Crystal, Symmetry, Case, Theory, Result
NiCo2Pd, P4mm, -, AM05+SOC, mean density of states in a window of roughly ±0.2 eV centred on EF 1.067 states/eV per atom; largest on-site spin moment 1.739 Bohr magnetons; magnitude of the largest atomic orbital magnetic moment 0.079 Bohr magnetons
NiAs-type TiAs, P63/mmc, at 8 GPa, optB88-vdW, mean density of states in a window of roughly ±0.2 eV centred on EF 0.802 states/eV per atom; average electron speed at the Fermi level 2.991 10⁵ m/s
Sc₂PN, "P4/mmm, no. 123", under an applied pressure of 1.5 GPa, DFT-HSE06, mean density of states in a window of roughly ±0.2 eV centred on EF 0.038 states/eV per atom
Ag₄In, "C2/m, no. 12", -, SCAN, mean density of states in a window of roughly ±0.2 eV centred on EF 0.273 states/eV per atom